Formula & Symmetry & Case & Theory & Remark & Result \\
\hline
CsRb2LuI6 & R3 & - & r2SCAN & - & min. optical phonon freq. at Γ (imag. as negative) 24.97 cm-1; relative permittivity ε_r (electronic contribution, averaged over directions) 2.849; n_∞ (orientational average) 1.688; signed birefringence (n_ε − n_ω) -0.002 \\
Rb2MoOBr5 & I4mm & - & HSE06 & without LO-TO splitting & ω_max(Γ) 1020 cm-1 \\
NbS2IBr & P-1 & on the lattice of NbSe2IBr & rVV10 & - & min. optical phonon freq. at Γ (imag. as negative) 54.91 cm-1 \\
Sn6Se2Te3S & C2 & - & PBEsol & - & ΔH_f -0.3 eV/atom \\
BaPtSn2 & R-3m & - & LDA & - & volume per atom 27 A^3/atom \\
MgHfNiZn & F-43m & - & r2SCAN & - & ΔH_f -0.2 eV/atom \\
YZrFeAl3 & R3m & - & PBEsol & - & ΔH_f -0.4 eV/atom \\
Li6SbO5I & F-43m & - & PBEsol & - & low-frequency dielectric constant 10 \\